Calculated properties

YCu3Al2 (space group Cmmm)
functional: PET-MAD-S 1.6 (machine-learned potential)
formation energy: -0.5 eV/atom

Ta2MoSe4Te2 (space group P3m1), -1.2% uniaxial strain along [11-20]
functional: rVV10
remark: without LO-TO splitting
highest zone-center phonon frequency: 273 cm-1

MgHg3ZnTe5 (space group R3m)
functional: PBE0
calculated band gap: 1.1 eV

HfZrMoRh (space group P4mm)
functional: optB88-vdW
density of states within about 0.2 eV of the Fermi level: 0.851 states/eV per atom
mean Fermi velocity: 3.264 10⁵ m/s